Computed values

NaKZnS₂ in P3m1, #156 was studied in TPSS, where its theoretical lowest direct band-gap energy E_dir equals 0.616 eV.